First-principles data

Calculations on Ca substituting for Mg (site 2 of 3) in Mg5Zn3O8 [P2/m] (1 in 10) with HSE06 (remark: doubtful: it includes the strain energy of another functional's geometry) yield a substitution energy of 0.45 eV.

Calculations on Ba substituting for La in SrLa2S2F4 [I4/mmm] (1 in 10) with PBEsol yield a substitution energy of 2.42 eV.

Calculations on Hg-site Cd (Cd$_{\mathrm{Hg}}$) (5-fold site) in Hg1 O3 Te1 [P$\bar{1}$] (1-in-8 replacement) with r2SCAN+D3(BJ) (remark: doubtful: it includes the strain energy of another functional's geometry) yield a substitution energy of -2.02 eV.

With BEEF-vdW, we obtain for Ag-site Au (Au$_{\mathrm{Ag}}$) in Ag2 In1 Zn1 [I4/mmm] (1-in-16 replacement) (remark: doubtful: it includes the strain energy of another functional's geometry) a substitution energy of -0.24 eV.

With SG4, we obtain for Al-site In (In$_{\mathrm{Al}}$) (site 1 of 3) in Al3 Au1 Ni4 [P4/mmm] (1-in-12 replacement) a substitution energy of 1.62 eV.

With SevenNet-l3i5 (machine-learned potential), we obtain for Fe substituting for Co (8-fold site) in Co4Ga3Ge [P4/mmm] (1 in 16) a substitution energy of 0.30 eV.

With r²SCAN, we obtain for Ge substituting for Nb in KNbO3 [P4mm] (1 in 8) a substitution energy of 6.92 eV.

With r2SCAN+SOC, we obtain for Ru-site Au (Au$_{\mathrm{Ru}}$) in Al3 Ru2 [I4/mmm] (1-in-18 replacement) (remark: doubtful: it includes the strain energy of another functional's geometry) a substitution energy of 0.60 eV.

With HSE06, we obtain for O-site P (P$_{\mathrm{O}}$) in F1 O1 Sc1 [Pnma] (1-in-16 replacement) a substitution energy of 8.83 eV.

Calculations on S-site As (As$_{\mathrm{S}}$) (site 1 of 3) in Ga1 La3 Mn1 S7 [P6$_{3}$] (1-in-14 replacement) with r²SCAN (remark: not the ground state) yield a substitution energy of 3.00 eV.

Calculations on Ge-site Pb (Pb$_{\mathrm{Ge}}$) in wurtz-stannite Ag$_{2}$CdGeS$_{4}$ (1-in-4 replacement) with LDA (remark: doubtful: it includes the strain energy of another functional's geometry) yield a substitution energy of 1.09 eV.

With optB86b-vdW, we obtain for Ga-site Mo (Mo$_{\mathrm{Ga}}$) in Ga1 N1 (1-in-18 replacement) (remark: doubtful: it includes the strain energy of another functional's geometry) a substitution energy of 3.65 eV.

Calculations on Mn substituting for Fe in SrLaFeSnO6 [Pc] (1 in 4) with AM05 (remark: not the ground state; doubtful: it includes the strain energy of another functional's geometry) yield a substitution energy of -0.91 eV.

Calculations on Si-site Mg (Mg$_{\mathrm{Si}}$) in Hf2 Si1 [I4/mcm] (1-in-8 replacement) with mBEEF yield a substitution energy of 3.57 eV.

Calculations on Sb-site Bi (Bi$_{\mathrm{Sb}}$) in Cu1 Mg1 Sb1 [Cmc2$_{1}$] (1-in-8 replacement) with PET-MAD-S 1.6 (machine-learned potential) yield a substitution energy of 0.56 eV.

Calculations on Tl substituting for Pb in CsPbCl2Br [Cmmm] (1 in 6) with MACE-MPA-0 (machine-learned potential) yield a substitution energy of 0.97 eV.